Calculated properties

We ran r2SCAN+rVV10 on Dy$_{2}$MgO$_{6}$Ti (space group P2$_{1}$/c) (remark: 4f moments left out) and found that its magnetic moment is 0.0 μB per atom.
When AsGa$_{4}$Sb$_{3}$ (space group I-42m) is calculated with r2SCAN+rVV10, the magnetic moment is 0.0 μB per atom.